Simulation summary

Si-H-terminated α-cristobalite SiO₂(101) (4.9 groups/nm²), tetrakis(ethylmethylamido)hafnium adsorbed, 1.63 nm² cell; transition-state theory on HSE06-D3(BJ)//r²SCAN+rVV10 (remark: not checked against measurements); base-10 logarithm of the rate constant for desorption of the intact molecule in s⁻¹ at 150 °C 9.8; base-10 logarithm of the rate constant for desorption of the intact molecule in s⁻¹ at 250 °C 11.5; base-10 logarithm of the rate constant for desorption of the intact molecule in s⁻¹ at 350 °C 12.7